rhombohedral NaAsF6 [R3] by DFT (r2SCAN) -> density 2.91 g/cc, E_hull (compound itself excluded from the hull) 41 meV/atom, E_coh per atom 3.70 eV per atom
tetragonal CdAg4Ti3Li2 [P4/mmm] by DFT (r2SCAN) -> formation enthalpy -0.07 eV per atom
rhombohedral Sn2TeI2 [R-3m] by hybrid DFT (HSE06) -> calculated E_gap 1.28 eV
orthorhombic WKO2N [Pmc2_1] by hybrid DFT (HSE06) -> calculated E_gap 2.54 eV
AgSc3S4 [Pm-3m] by DFT-PBEsol -> density 4.36 g/cc, total density of states (TDOS) at E_F 0.28 per eV per atom
tetragonal AlLi2Ge3 [P-4m2] by DFT (r2SCAN) -> α_sol (flat surface) 52 %, −ε_1/ε_2 at 250 nm 0.89, R(250 nm) 64 %, visible light transmittance of a film 10 nm thick 24 %, difference in %R between polarizations (λ = 250 nm) 1 points, ω_p,mid/ω_p,max (principal values) 1
Tl3(SeO3)F [R3m] by r2SCAN+rVV10 -> atomic volume 20.2 Å^3/atom
trigonal BiAsTe2S [P3m1] by r2SCAN+D4 -> formation enthalpy -0.14 eV per atom
orthorhombic ordered CrSI0.5Br0.5 [Pmm2] by r2SCAN+rVV10 -> atomic volume 23.9 Å^3/atom
SnCl2F2 [Immm] by DFT (r2SCAN) -> principal EFG component V_zz at Cl 28.07 10²¹ V/m², chlorine quadrupole asymmetry parameter 0.15, NQR frequency ν(³⁵Cl) 27.83 MHz, ³⁵Cl nuclear quadrupole coupling constant 55.46 MHz
W2Te3O15 [C2/c] by DFT (r2SCAN) -> formation enthalpy -1.47 eV per atom
hexagonal PtKB [P-6m2] by DFT (r2SCAN) -> net magnetic moment μ 0.00 Bohr magnetons per atom
SrY2Te4 [P2/m] by r2SCAN+rVV10, with polar phonons by Feynman's polaron -> m_p* (large electron polaron) 0.508 mₑ, Fröhlich polaron mass for holes 0.501 mₑ
cubic BaRa [Fd-3m] by linear response in PBEsol -> electron-phonon coupling constant 0.28
PbPtS [R3] by hybrid DFT (HSE06) -> net magnetic moment μ 0.00 Bohr magnetons per atom
rhombohedral AgLaO2 [R-3m] by DD-r2SCANH with spin-orbit coupling -> calculated E_gap 3.54 eV
tetragonal BePd3H [P4/mmm] by phonons alone in r2SCAN, at 300 K -> r2SCAN electron mean free path at 300 K 10.6 nm
orthorhombic AlIrLu [Pnma] by DFT (r2SCAN) -> spectral bandwidth of optical hyperbolicity 0.00 eV, C* 9, CIELAB L* 75, CIELAB a* 8, colour coordinate b* -3, plasma energy (minimum over polarisation directions) 2.33 eV
monoclinic W2CuK3O8 [C2/c], no spin by DFT (r2SCAN) -> density 4.55 g/cc, E_coh per atom 5.30 eV per atom
cubic PbTlRh2 [Fm-3m] by DFT (r2SCAN) (remark: the magnetic order is undecided) -> maximum on-site magnetic moment 0.27 μ_B, volume magnetization μ_0M 0.09 T, absolute spin polarisation at the Fermi level 29 %, energetic preference for ferromagnetism over the lowest-lying alternative ordering 2.5 meV per magnetic atom
Sr2BiSbO6 [R-3] by hybrid DFT (HSE06) -> calculated E_gap 3.34 eV
Sr14Sn3As12 [R3] by the Wannier-Mott model (on r2SCAN's masses and permittivity) -> a_exc (Wannier-Mott) 5.8 Å, exciton binding energy E_b (Wannier–Mott model) 0.131 eV
tetragonal SnAuSrLiP [P4/nmm] by DFT (r2SCAN) -> density 6.70 g/cc, E_coh per atom 3.48 eV per atom, total density of states (TDOS) at E_F 0.192 per eV per atom
Cd3TeO6 [P21/c] by DFT (r2SCAN) -> density 7.42 g/cc, E_coh per atom 3.56 eV per atom
hexagonal ordered CaMg0.5Cd1.5 [P6_3/mmc] by DFT-PBEsol -> density 4.95 g/cc, total density of states (TDOS) at E_F 0.53 per eV per atom
tetragonal RuNaP [P4/nmm] by DFT-PBEsol -> bulk resistivity at room temperature 16.9 micro-ohm cm
cubic Na9NS3 [Pm-3m] by DFT (r2SCAN) -> density 2.03 g/cc, E_hull (compound itself excluded from the hull) 92 meV/atom, E_coh per atom 2.60 eV per atom
orthorhombic AcBN2 [Cmc2_1] by DFT (r2SCAN) -> high-frequency dielectric constant ε_∞ 5.89, lowest optical phonon frequency at Γ 34 cm^-1, highest Γ-point phonon frequency including LO–TO splitting 1307 cm^-1, average frequency of the IR-active modes 180 cm^-1
hexagonal SnOsZr [P-62m], element: Sn by PBEsol, harmonic -> DFT-PBEsol per-axis ⟨u²⟩^(1/2) of Sn at T = 298 K 0.068 Å
orthorhombic YSi [Pnma] by a learned potential, at 300 K with vibrations, on a structure that the potential relaxed and DFT didn't -> volume at 300 K from a machine-learned potential including vibrational effects 24.37 Å^3/atom
hexagonal Zr2Y [P6/mmm] by DFT-PBEsol -> formation enthalpy 0.06 eV per atom
tetragonal AuCs2 [I4/mmm] by DFT (r2SCAN) -> electrical resistivity of a square nanowire 8 nm wide at 300 K (r2SCAN) 80.6 micro-ohm cm